DFT results

With DFT-PBEsol, we obtain for CaCuZn$_{2}$Se$_{4}$ (I$\bar{4}$2m) a mean density of states in a window of roughly ±0.2 eV centred on E$_{F}$ of 0.934 states/eV per atom.
Calculations on Ni5CdP (P4/mmm) with DFT-PBEsol yield a mean density of states in a window of roughly ±0.2 eV centred on E$_{F}$ of 0.837 states/eV per atom, a Hill shear modulus of 70.58 GPa, a VRH Young's modulus of 188.3 GPa, a C$_{11}$ of 259.6 GPa, a C$_{12}$ of 173.8 GPa and a C$_{13}$ of 141.3 GPa.